Calculated properties

PBEsol on HSE06 geometries gives a N–Ga defect pair (N_As–Ga_As) in GaAs (charge 0, spin 1, about Cs symmetry, nucleus: As with 4 Ga at 2.45 to 2.52 Å, 3.91 Å from the atom with the most spin, mean of 2 alike) (remark: the ground state is unsure) a quadrupole coupling eQVzz/h of ⁷⁵As of 28.1 MHz and a net spin on the atom (in its Voronoi cell) of 0.056 electrons.

PBEsol on HSE06 geometries gives a Hf–As defect pair (Hf_Si–As_Si) in alpha-quartz SiO2 (charge 0, spin 1/2, about C1 symmetry, nucleus: As with 4 O at 1.72 to 1.86 Å, part of the defect and with the most spin) (remark: this charge is never the stable one) a quadrupole coupling eQVzz/h of ⁷⁵As of -92.8 MHz and a net spin on the atom (in its Voronoi cell) of 0.402 electrons.